crystal & space group & method & modulus of rigidity (Hill average) [GPa] & E$_{VRH}$ [GPa] & c$_{11}$ [GPa] & c$_{12}$ [GPa] & c$_{13}$ [GPa] & c$_{33}$ [GPa] \\
\hline
CdZnTe$_{2}$ & P3m1, No. 156 & PET-OMAD-S (machine-learned potential) & 17.27 & 45.68 & 64.53 & 33.58 & 26.45 & 85.59 \\